Calculated properties

formula; space group; case; theory; remark; result
Pb4SSe2Te; Cmmm, no. 65; As substitutional on Se (AsSe), 1 in 8; r²SCAN-L; -; "computed widest gap near the Fermi level 0.514 eV; computed gap between filled and empty levels 0.000 eV"
TiAu2; I4/mmm; (101) surface, 12.7 Å film; PBEsol+DMFT; -; "largest lasting moment of a d shell in the paramagnet 0.528 μB; largest instantaneous moment of a d shell 1.711 μB; mass enhancement of the quasiparticles 1.446"
Li2MnF5; C2/c; neutral F vacancy (next to 2 Li and 1 Mn), 32-atom cell; r²SCAN+rVV10; doubtful; computed widest gap near the Fermi level 1.334 eV
NiGeO3; R-3; (0001) surface, 13.6 Å film; HSE06; -; ionization potential 6.47 eV